We ran r²SCAN+DMFT at 600 K with a fixed double counting on GaMn2SrAs3 in R3m, no. 160 (double counting: fixed, bands: r2scan, kelvin: 600) (remark: with mostly assumed scattering) and found that its DMFT power factor in the paramagnetic state at 600 K is 0.6 μW/(cm K²) and its κ_e(600 K) from paramagnetic DMFT is 1.5 W m-1 K-1.